Simulation summary

r2SCAN molecular dynamics predicts that the recoil ejection of MoCl from the surface of initially bare Mo(110), then modified (added Cl: 3.6 per nm²) (kick along the outward normal to the group MoCl as a whole with ligands that it shared with its neighbours, which has 10 Mo-Mo and 2 Cl-Mo bonds to the surface and whose Mo lies 1.92 Å below the highest atom, 0.84 nm² cell at 0 K, one trajectory after a recoil of 9.604 eV) has a greatest force pulling the MoCl back of 3.51 eV/Å, a rise of the MoCl at the greatest force of 1.07 Å, an angle of its flight from the normal (as the MoCl comes clear) of 11 degrees, a kinetic energy of its lateral motion (as the MoCl comes clear) of 0.02 eV, a kinetic energy of its rotation and vibration (as the MoCl comes clear) of 0.54 eV and a kinetic energy of the slab (as the MoCl comes clear) of 0.33 eV.